Computed values

[r²SCAN] tetragonal LaSeS (space group #139): reflectivity at 450 nm = 16 %, reflectivity at 550 nm = 29 %, reflectivity at 633 nm = 54 %, reflectivity at 650 nm = 56 %
[r²SCAN] tetragonal Mg4In5 (space group #139): reflectivity at 450 nm = 89 %, reflectivity at 550 nm = 89 %, reflectivity at 633 nm = 89 %, reflectivity at 650 nm = 89 %
[r²SCAN] tetragonal BaCa4Zn (space group #123): reflectivity at 450 nm = 52 %, reflectivity at 550 nm = 63 %, reflectivity at 633 nm = 68 %, reflectivity at 650 nm = 69 %
[r²SCAN] Hf2Ni4GaAl (space group P-3m1): reflectivity at 450 nm = 44 %, reflectivity at 550 nm = 42 %, reflectivity at 633 nm = 39 %, reflectivity at 650 nm = 41 %
[r²SCAN] hexagonal TaMoGaC (space group #187): reflectivity at 450 nm = 48 %, reflectivity at 550 nm = 50 %, reflectivity at 633 nm = 49 %, reflectivity at 650 nm = 50 %
[r²SCAN] trigonal LaMgPt2Si2 (space group #164): reflectivity at 450 nm = 42 %, reflectivity at 550 nm = 42 %, reflectivity at 633 nm = 45 %, reflectivity at 650 nm = 48 %
[r²SCAN] hexagonal LaPd3PtB (space group #191): reflectivity at 450 nm = 53 %, reflectivity at 550 nm = 56 %, reflectivity at 633 nm = 56 %, reflectivity at 650 nm = 55 %
[r2SCAN+rVV10] Sr2InPbP (space group P21/m): reflectivity at 450 nm = 41 %, reflectivity at 550 nm = 46 %, reflectivity at 633 nm = 47 %, reflectivity at 650 nm = 47 %